First-principles data

wurtzite Al₀.₈₆B₀.₁₄N(0001) capacitor with Mo-terminated MoN(0001) electrodes under short-circuit boundary conditions, 8 cation planes thick, ordered alloy with zigzag chains of the rarer cation, NiAs-type MoN strained to fit the film, single domain by PBEsol with a finer k-mesh on r2SCAN+rVV10 geometries (remark: the same calculation in HSE06 missed its lab check; the electrode is strained by up to 6.4%; an interface reacted) -> electron barrier (interface that the polarization points away from) 1.97 eV, electron barrier (interface that the polarization points toward) 2.16 eV, hole barrier (interface that the polarization points away from) 2.45 eV, hole barrier (interface that the polarization points toward) 2.26 eV
elementary step TaF* → Ta* + F* on the Al-terminated Al₃Ta(110) surface bearing 8.6 pre-adsorbed F per nm², 1.4 nm² cell by harmonic transition-state theory on RPBE//rev-vdW-DF2 (remark: the surface itself rearranges; the layer rearranges into a higher form than its reference, and a lower one may exist; the barrier may be too high, as the path starts above the reactants' lowest state; the saddle has no imaginary mode on a rigid slab; may be too fast, as any rise to the separated fragments isn't counted) -> log10 of the forward rate constant in s⁻¹ (200 °C) -15.3, log10 of the forward rate constant in s⁻¹ (300 °C) -10.5, log10 of the forward rate constant in s⁻¹ (400 °C) -7.0